With harmonic transition-state theory on RPBE//rev-vdW-DF2, we obtain for the reaction Al(N(CH3)2)3* → Al(N(CH3)2)2* + N(CH3)2* on Al/Sc-terminated Al3Sc(111) precovered with 10.3 Sc per nm² (cell cross-section 2.03 nm^2) (remark: the surface itself rearranges; may be too fast, as any rise to the separated fragments isn't counted) a log10 k_fwd (s⁻¹) at 200 °C of 12.1, a log10 k_fwd (s⁻¹) at 300 °C of 12.2, a log10 k_fwd (s⁻¹) at 400 °C of 12.3 and a base-10 logarithm of the reactive sticking coefficient at 300 °C of 0.0.
With LAK on r2SCAN geometries, we obtain for Si3Ge (space group P-4m2) in which Bi replaces 1.56% of the Ge atoms (1.9×10²⁰ cm⁻³) (ordered alloy, periodically repeated neutral dopants, lattice constants fixed at the undoped r2SCAN values, no SOC) (remark: not checked against measurements; the sampled k-points may miss some valleys) an ε_F − ε_c for the undoped host with a jellium background at matched electron concentration of 0.200 eV.
With RPBE on rescaled r2SCAN geometries, we obtain for a free-standing 1.34 nm diameter [100] nanowire of Ru2Al3 (space group I4/mmm, No. 139) (32 atoms per unit cell, composition Al19Ru13) (remark: not checked against measurements) an energy ΔE above the bulk crystal at T = 0 K with Ru metal as the reservoir for atoms in excess of stoichiometry of 0.521 eV/atom and an E_excess/A_nominal at 0 K (surplus atoms vs. metallic Ru) of 2.01 J/m^2.
Calculations on the reaction HI* → H* + I* on Rh(111) precovered with 1.9 (Cp) per nm² (cell cross-section 1.57 nm^2) with harmonic transition-state theory on RPBE//rev-vdW-DF2 (remark: any barrier to entering the layer is left out; the saddle is mainly another motion than the bond's breaking) yield a log10(reaction probability per collision from the gas) at 300 °C, site blocking by the layer ignored of -3.8.
Calculations on a Cl atom (bonded to 2 Zn of the surface) of reacted TaCl5 (split into Cl4Ta (on F, O and Zn) and Cl (on Zn)) on fluorinated wurtzite ZnO(10-10), with 11.9 F per nm² (coverage 0.75 per nm²) with r2SCAN on r2SCAN+rVV10 geometries (remark: the surface is metastable, as it has a lower form; other products may be lower) yield a ground-state Bader charge of Cl of -0.59 e, a q_Bader(Cl) with the core hole (hole charge included) of 0.07 e and a Bader electrons gained by the adsorbate upon core-hole creation (overestimates the charge transfer) of 0.28.
Calculations on the reaction Ir(hfac)(CO)2* → Ir(CO)2* + hfac* on Ir(111) precovered with 6.2 CH3 per nm² (1.61 nm² cell, hfac: hexafluoroacetylacetonate) with harmonic transition-state theory on RPBE//rev-vdW-DF2 (remark: the barrier may be too high, as the path starts above the reactants' lowest state; may be too fast, as any rise to the separated fragments isn't counted) yield a log10(reaction probability per collision from the gas) at 300 °C, site blocking by the layer ignored of -45.0.
Calculations on arsenic at the silicon position paired with hafnium at the silicon position in α-quartz silica (charge 0, spin 1/2, about C1 symmetry, nucleus: Si with 4 O at 1.61 to 1.62 Å, 3.11 Å from the atom with the most spin) with hybrid DFT (HSE06) (remark: this charge is never the stable one; the isotropic part lacks core polarization) yield a weakest principal silicon-29 hyperfine coupling of -13.9 MHz, a middle principal silicon-29 HFC value by magnitude of -14.0 MHz and a largest-magnitude principal value of the ²⁹Si hyperfine tensor of -22.4 MHz.
Calculations on 1T-SnS2 monolayer, free-standing, with adjacent upper-face and lower-face S vacancies at minimum separation and one Cd atom (at the saddle point for penetration through the sheet) with r2SCAN+rVV10 yield an energy penalty for distorting the sheet of 3.14 eV.
Calculations on an O atom (bonded to 1 H at 0.97 Å and 2 Si at 1.74 to 1.75 Å; bonded to the added H; 3.3 Å into the amorphous SiO2 from the interface) at interstitial H (charge +1; 3.1 Å into the amorphous SiO2 from the interface) in a stack of nitrided SiO2/4H-SiC(11-20) with r2SCAN ΔSCF on HSE06 geometries (remark: atoms' shifts narrowly missed their lab check; one small model of the interface) yield a ΔBE (O 1s, same atom, with defect minus without) of 4.24 eV.
With PBEsol on rescaled r2SCAN geometries, we obtain for a free-standing 2.27 nm thick (110) film of ruthenium monosilicide (space group Pm-3m, No. 221) (11-layer slab) a N(E_F) of 0.216 states/(eV atom).
With B3LYP-D4/C-PCM, we obtain for the third transition state in the aqueous cleavage of the Si-N bond of SiCl(OH)2-NHSiH3 (a cluster model of nitride with leftover Cl) by H2F3⁻ (3 further explicit waters, etchant at 1 mol/L, associative path; at this point: Si-N breaks) a r(Si–N_leaving) of 2.463 angstrom and an imaginary frequency (absolute value) of 149 cm-1.
With r2SCAN on r2SCAN+rVV10 geometries, we obtain for a surface Si atom (bonded to 2 Si and 4 Ti, and to C of the adsorbate; 0.1 Å above the adsorbate-free surface's top heavy atom) beside intact adsorbed CF3 on bare (001) surface of C54-TiSi2 (surface coverage 0.64 nm⁻²) (remark: the thin slab distorts; the surface is metastable, as it has a lower form) a ground-state Bader charge of Si of 0.06 e and a q_Bader(Si) with the core hole (hole charge included) of -0.56 e.
With HSE06 + one-dimensional multiphonon theory, we obtain for bismuth at the aluminum position in α-aluminum oxide (space group R-3c, No. 167) (total magnetic moment 1 μB for q = -1 and 0 μB for q = -2) (remark: such values missed their lab check badly, and real capture can be far faster) an electron capture cross-section σ_n at room temperature via direct multiphonon emission, defect charge q = -1 before capture of 1.8e-18 cm², an electron capture cross-section σ_n at 150 K via direct multiphonon emission, defect charge q = -1 before capture of 3.4e-19 cm², an electron capture cross-section σ_n at 450 K via direct multiphonon emission, defect charge q = -1 before capture of 4.1e-18 cm², a nonradiative electron capture coefficient at room temperature, direct multiphonon emission, for a center initially in charge state -1 of 3.4e-11 cm³/s and an apparent activation energy for thermally activated electron capture, from σ_n(T) near 300 K, capture at charge -1 of 0.06 eV.
With B2GP-PLYP-D3(BJ)//ωB97X-D3(BJ), we obtain for the gas-phase dissociative electron attachment e⁻ + PdCl2(cod) → PdCl(cod)⁻ (rearranged) + Cl (cod: 1,5-cyclooctadiene) (remark: not checked against measurements) a reaction threshold energy from thermochemistry at 0 K of 0.88 eV.
Calculations on fcc Al Σ3(111)[1-10] symmetrical tilt grain boundary with Ni solute (1 solute atom per 0.83 nm²) with DFT (PBEsol) (remark: the same calculation in r2SCAN missed its lab check; may depend on the cell's size) yield a segregation energy at the most stable site, relative to a substitutional site in bulk Al (negative = favorable segregation) of -0.01 eV.
With HSE06 on r2SCAN geometries, we obtain for an In atom (bonded to 5 O; to 6 O without the defect; 2.24 Å from the defect) at an O vacancy holding one H (charge -1; as H on metal; the missing O was bonded to 4 In; nearest metals In at 1.7 Å, In at 2.3 Å, In at 2.4 Å, In at 2.7 Å and In at 3.2 Å) in amorphous In-Ga-O with In:Ga = 3:1 (remark: such values missed their lab check, which had only other elements; a learned potential made the glass; it may ionize in a larger cell; metals trap two of the electrons, and in HSE06 such forms are almost never as stable as charge +1) a ¹¹⁵In nuclear quadrupole coupling constant (C_Q) of 165 MHz.